First-principles data

Q: What does a collision-limit estimate on r²SCAN-D4//PBE0-D3(BJ) give for the gas-phase reaction Y(vinyl)Cl2 → YCl2 + vinyl (remark: not checked against measurements)?
A: The log10 of the upper limit to the high-pressure-limit rate constant (s⁻¹) at 200 °C is -17.3, the log10 of the upper limit to the high-pressure-limit rate constant (s⁻¹) at 300 °C is -11.0 and the log10 of the upper limit to the high-pressure-limit rate constant (s⁻¹) at 400 °C is -6.6.

Q: What does a collision-limit estimate on PBE0-D3(BJ) give for the gas-phase reaction HfF(NMe2)3 → HfF(NMe2)2 + NMe2 (remark: not checked against measurements)?
A: The log10 of the upper limit to the high-pressure-limit rate constant (s⁻¹) at 200 °C is -21.1, the log10 of the upper limit to the high-pressure-limit rate constant (s⁻¹) at 300 °C is -14.0 and the log10 of the upper limit to the high-pressure-limit rate constant (s⁻¹) at 400 °C is -9.0.

Task: estimate the a collision-limit estimate on r²SCAN-D4//PBE0-D3(BJ) result for the gas-phase reaction [PbI2]2 → 2 PbI2 (remark: not checked against measurements).
Answer: log10 of the upper limit to the high-pressure-limit rate constant (s⁻¹) at 200 °C 7.2, log10 of the upper limit to the high-pressure-limit rate constant (s⁻¹) at 300 °C 9.3 and log10 of the upper limit to the high-pressure-limit rate constant (s⁻¹) at 400 °C 10.9

Q: What does a collision-limit estimate on ωB97M-V//PBE0-D3(BJ) give for the gas-phase reaction ZnMe(NiPr2) → ZnMe + NiPr2 (remark: not checked against measurements; unsure, as CCSD(T) disagrees)?
A: The log10 of the upper limit to the high-pressure-limit rate constant (s⁻¹) at 200 °C is -14.6, the log10 of the upper limit to the high-pressure-limit rate constant (s⁻¹) at 300 °C is -8.8 and the log10 of the upper limit to the high-pressure-limit rate constant (s⁻¹) at 400 °C is -4.7.

Task: estimate the a collision-limit estimate on ωB97M(2)//PBE0-D3(BJ) result for the gas-phase reaction SnCl3(OEt) → SnCl3 + OEt (remark: not checked against measurements).
Answer: log10 of the upper limit to the high-pressure-limit rate constant (s⁻¹) at 200 °C -14.9, log10 of the upper limit to the high-pressure-limit rate constant (s⁻¹) at 300 °C -8.8 and log10 of the upper limit to the high-pressure-limit rate constant (s⁻¹) at 400 °C -4.6

Q: What does a collision-limit estimate on PBE0-D3(BJ) give for the gas-phase reaction [GaH2I]2 → 2 GaH2I (remark: not checked against measurements)?
A: The log10 of the upper limit to the high-pressure-limit rate constant (s⁻¹) at 200 °C is 6.9, the log10 of the upper limit to the high-pressure-limit rate constant (s⁻¹) at 300 °C is 8.8 and the log10 of the upper limit to the high-pressure-limit rate constant (s⁻¹) at 400 °C is 10.2.

Task: estimate the a collision-limit estimate on CCSD(T)//PBE0-D3(BJ) result for the gas-phase reaction ZrCl3(NH2) → ZrCl3 + NH2 (remark: not checked against measurements).
Answer: log10 of the upper limit to the high-pressure-limit rate constant (s⁻¹) at 200 °C -28.5, log10 of the upper limit to the high-pressure-limit rate constant (s⁻¹) at 300 °C -20.6 and log10 of the upper limit to the high-pressure-limit rate constant (s⁻¹) at 400 °C -15.0

Q: What does a collision-limit estimate on ωB97M-V//PBE0-D3(BJ) give for the gas-phase reaction AuMe(C2H4) → AuMe + C2H4 (remark: not checked against measurements)?
A: The log10 of the upper limit to the high-pressure-limit rate constant (s⁻¹) at 200 °C is 4.2, the log10 of the upper limit to the high-pressure-limit rate constant (s⁻¹) at 300 °C is 6.4 and the log10 of the upper limit to the high-pressure-limit rate constant (s⁻¹) at 400 °C is 7.9.

Task: estimate the a collision-limit estimate on CCSD(T)//PBE0-D3(BJ) result for the gas-phase reaction In(NMe2)(OiPr)2 → In(NMe2)(OiPr) + OiPr (remark: not checked against measurements).
Answer: log10 of the upper limit to the high-pressure-limit rate constant (s⁻¹) at 200 °C -14.3, log10 of the upper limit to the high-pressure-limit rate constant (s⁻¹) at 300 °C -8.2 and log10 of the upper limit to the high-pressure-limit rate constant (s⁻¹) at 400 °C -3.9

Q: What does a collision-limit estimate on r²SCAN-D4//PBE0-D3(BJ) give for the gas-phase reaction ScFCl2 → ScCl2 + F (remark: not checked against measurements)?
A: The log10 of the upper limit to the high-pressure-limit rate constant (s⁻¹) at 200 °C is -55.3, the log10 of the upper limit to the high-pressure-limit rate constant (s⁻¹) at 300 °C is -42.7 and the log10 of the upper limit to the high-pressure-limit rate constant (s⁻¹) at 400 °C is -33.9.

Task: estimate the a collision-limit estimate on ωB97M(2)//PBE0-D3(BJ) result for the gas-phase reaction ZrF4(thf) → ZrF4 + THF (thf: tetrahydrofuran) (remark: not checked against measurements).
Answer: log10 of the upper limit to the high-pressure-limit rate constant (s⁻¹) at 200 °C 6.8, log10 of the upper limit to the high-pressure-limit rate constant (s⁻¹) at 300 °C 8.7 and log10 of the upper limit to the high-pressure-limit rate constant (s⁻¹) at 400 °C 10.0

Q: What does a collision-limit estimate on ωB97M-V//PBE0-D3(BJ) give for the gas-phase reaction MgMe2 → MgMe + Me (remark: not checked against measurements)?
A: The log10 of the upper limit to the high-pressure-limit rate constant (s⁻¹) at 200 °C is -13.2, the log10 of the upper limit to the high-pressure-limit rate constant (s⁻¹) at 300 °C is -7.9 and the log10 of the upper limit to the high-pressure-limit rate constant (s⁻¹) at 400 °C is -4.1.

Q: What does a collision-limit estimate on ωB97M-V//PBE0-D3(BJ) give for the gas-phase reaction IrBr4 → IrBr3 + Br (remark: not checked against measurements; unsure, as CCSD(T) disagrees; a ground state's spin is unsure)?
A: The log10 of the upper limit to the high-pressure-limit rate constant (s⁻¹) at 200 °C is -1.2, the log10 of the upper limit to the high-pressure-limit rate constant (s⁻¹) at 300 °C is 1.9 and the log10 of the upper limit to the high-pressure-limit rate constant (s⁻¹) at 400 °C is 4.1.

Q: What does a collision-limit estimate on r²SCAN-D4//PBE0-D3(BJ) give for the gas-phase reaction AlCl2(OPh) → AlCl2 + OPh (remark: not checked against measurements)?
A: The log10 of the upper limit to the high-pressure-limit rate constant (s⁻¹) at 200 °C is -22.5, the log10 of the upper limit to the high-pressure-limit rate constant (s⁻¹) at 300 °C is -15.3 and the log10 of the upper limit to the high-pressure-limit rate constant (s⁻¹) at 400 °C is -10.2.

Q: What does a collision-limit estimate on PBE0-D3(BJ) give for the gas-phase reaction Hf(OH)4 → Hf(OH)3 + OH (remark: not checked against measurements)?
A: The log10 of the upper limit to the high-pressure-limit rate constant (s⁻¹) at 200 °C is -40.8, the log10 of the upper limit to the high-pressure-limit rate constant (s⁻¹) at 300 °C is -30.8 and the log10 of the upper limit to the high-pressure-limit rate constant (s⁻¹) at 400 °C is -23.8.

Task: estimate the a collision-limit estimate on ωB97M(2)//PBE0-D3(BJ) result for the gas-phase reaction MoCl5(NHMe2) → MoCl5 + HNMe2 (remark: not checked against measurements).
Answer: log10 of the upper limit to the high-pressure-limit rate constant (s⁻¹) at 200 °C 5.3, log10 of the upper limit to the high-pressure-limit rate constant (s⁻¹) at 300 °C 7.7 and log10 of the upper limit to the high-pressure-limit rate constant (s⁻¹) at 400 °C 9.3

Task: estimate the a collision-limit estimate on PBE0-D3(BJ) result for the gas-phase reaction VO(OEt)3 → VO(OEt)2 + OEt (remark: not checked against measurements).
Answer: log10 of the upper limit to the high-pressure-limit rate constant (s⁻¹) at 200 °C -17.0, log10 of the upper limit to the high-pressure-limit rate constant (s⁻¹) at 300 °C -10.5 and log10 of the upper limit to the high-pressure-limit rate constant (s⁻¹) at 400 °C -6.0

Q: What does a collision-limit estimate on ωB97M(2)//PBE0-D3(BJ) give for the gas-phase reaction [In(NH2)3]2 → 2 In(NH2)3 (remark: not checked against measurements)?
A: The log10 of the upper limit to the high-pressure-limit rate constant (s⁻¹) at 200 °C is -2.8, the log10 of the upper limit to the high-pressure-limit rate constant (s⁻¹) at 300 °C is 1.0 and the log10 of the upper limit to the high-pressure-limit rate constant (s⁻¹) at 400 °C is 3.8.

Q: What does a collision-limit estimate on ωB97M-V//PBE0-D3(BJ) give for the gas-phase reaction GaF3(OMe2) → GaF3 + Me2O (remark: not checked against measurements)?
A: The log10 of the upper limit to the high-pressure-limit rate constant (s⁻¹) at 200 °C is 3.7, the log10 of the upper limit to the high-pressure-limit rate constant (s⁻¹) at 300 °C is 6.1 and the log10 of the upper limit to the high-pressure-limit rate constant (s⁻¹) at 400 °C is 7.8.

Task: estimate the a collision-limit estimate on ωB97M(2)//PBE0-D3(BJ) result for the gas-phase reaction Ti(NHtBu)(NMe2)3 → Ti(NMe2)3 + NHtBu (remark: not checked against measurements).
Answer: log10 of the upper limit to the high-pressure-limit rate constant (s⁻¹) at 200 °C -20.6, log10 of the upper limit to the high-pressure-limit rate constant (s⁻¹) at 300 °C -13.5 and log10 of the upper limit to the high-pressure-limit rate constant (s⁻¹) at 400 °C -8.5

Q: What does a collision-limit estimate on CCSD(T)//PBE0-D3(BJ) give for the gas-phase reaction Ga(nPr)3 → Ga(nPr)2 + nPr (remark: not checked against measurements)?
A: The log10 of the upper limit to the high-pressure-limit rate constant (s⁻¹) at 200 °C is -12.6, the log10 of the upper limit to the high-pressure-limit rate constant (s⁻¹) at 300 °C is -6.7 and the log10 of the upper limit to the high-pressure-limit rate constant (s⁻¹) at 400 °C is -2.5.

Q: What does a collision-limit estimate on ωB97M-V//PBE0-D3(BJ) give for the gas-phase reaction BF3(SMe2) → BF3 + Me2S (remark: not checked against measurements; at the collision or kT/h limit)?
A: The log10 of the upper limit to the high-pressure-limit rate constant (s⁻¹) at 200 °C is 13.0.

Task: estimate the a collision-limit estimate on ωB97M-V//PBE0-D3(BJ) result for the gas-phase reaction Ba(MeCp)2 → Ba(MeCp) + MeCp (remark: not checked against measurements).
Answer: log10 of the upper limit to the high-pressure-limit rate constant (s⁻¹) at 200 °C -21.1, log10 of the upper limit to the high-pressure-limit rate constant (s⁻¹) at 300 °C -13.9 and log10 of the upper limit to the high-pressure-limit rate constant (s⁻¹) at 400 °C -8.9

Task: estimate the a collision-limit estimate on PBE0-D3(BJ) result for the gas-phase reaction NBr3 → NBr2 + Br (remark: not checked against measurements).
Answer: log10 of the upper limit to the high-pressure-limit rate constant (s⁻¹) at 200 °C 5.3, log10 of the upper limit to the high-pressure-limit rate constant (s⁻¹) at 300 °C 7.3 and log10 of the upper limit to the high-pressure-limit rate constant (s⁻¹) at 400 °C 8.7

Task: estimate the a collision-limit estimate on ωB97M(2)//PBE0-D3(BJ) result for the gas-phase reaction AlH2Et → AlHEt + H (remark: not checked against measurements).
Answer: log10 of the upper limit to the high-pressure-limit rate constant (s⁻¹) at 200 °C -22.7, log10 of the upper limit to the high-pressure-limit rate constant (s⁻¹) at 300 °C -15.8 and log10 of the upper limit to the high-pressure-limit rate constant (s⁻¹) at 400 °C -11.0

Task: estimate the a collision-limit estimate on PBE0-D3(BJ) result for the gas-phase reaction Si(CF3)(OMe)3 → Si(CF3)(OMe)2 + OMe (remark: not checked against measurements).
Answer: log10 of the upper limit to the high-pressure-limit rate constant (s⁻¹) at 200 °C -33.2, log10 of the upper limit to the high-pressure-limit rate constant (s⁻¹) at 300 °C -23.9 and log10 of the upper limit to the high-pressure-limit rate constant (s⁻¹) at 400 °C -17.4

Q: What does a collision-limit estimate on PBE0-D3(BJ) give for the gas-phase reaction [In(NHMe)3]2 → 2 In(NHMe)3 (remark: not checked against measurements)?
A: The log10 of the upper limit to the high-pressure-limit rate constant (s⁻¹) at 200 °C is -1.1, the log10 of the upper limit to the high-pressure-limit rate constant (s⁻¹) at 300 °C is 2.7 and the log10 of the upper limit to the high-pressure-limit rate constant (s⁻¹) at 400 °C is 5.3.

Task: estimate the a collision-limit estimate on r²SCAN-D4//PBE0-D3(BJ) result for the gas-phase reaction BBr3(PH3) → BBr3 + PH3 (remark: not checked against measurements).
Answer: log10 of the upper limit to the high-pressure-limit rate constant (s⁻¹) at 200 °C 12.6

Q: What does a collision-limit estimate on ωB97M-V//PBE0-D3(BJ) give for the gas-phase reaction Si(NHiPr)(NMe2)3 → Si(NMe2)3 + NHiPr (remark: not checked against measurements)?
A: The log10 of the upper limit to the high-pressure-limit rate constant (s⁻¹) at 200 °C is -28.4, the log10 of the upper limit to the high-pressure-limit rate constant (s⁻¹) at 300 °C is -19.7 and the log10 of the upper limit to the high-pressure-limit rate constant (s⁻¹) at 400 °C is -13.6.

Task: estimate the a collision-limit estimate on ωB97M-V//PBE0-D3(BJ) result for the gas-phase reaction HfHCl3 → HfHCl2 + Cl (remark: not checked against measurements).
Answer: log10 of the upper limit to the high-pressure-limit rate constant (s⁻¹) at 200 °C -40.3, log10 of the upper limit to the high-pressure-limit rate constant (s⁻¹) at 300 °C -30.2 and log10 of the upper limit to the high-pressure-limit rate constant (s⁻¹) at 400 °C -23.1

Q: What does a collision-limit estimate on ωB97M(2)//PBE0-D3(BJ) give for the gas-phase reaction GeHI3 → GeI3 + H (remark: not checked against measurements)?
A: The log10 of the upper limit to the high-pressure-limit rate constant (s⁻¹) at 200 °C is -16.1, the log10 of the upper limit to the high-pressure-limit rate constant (s⁻¹) at 300 °C is -10.4 and the log10 of the upper limit to the high-pressure-limit rate constant (s⁻¹) at 400 °C is -6.3.

Task: estimate the a collision-limit estimate on r²SCAN-D4//PBE0-D3(BJ) result for the gas-phase reaction AlH2(NH2) → AlH(NH2) + H (remark: not checked against measurements).
Answer: log10 of the upper limit to the high-pressure-limit rate constant (s⁻¹) at 200 °C -20.8, log10 of the upper limit to the high-pressure-limit rate constant (s⁻¹) at 300 °C -14.2 and log10 of the upper limit to the high-pressure-limit rate constant (s⁻¹) at 400 °C -9.6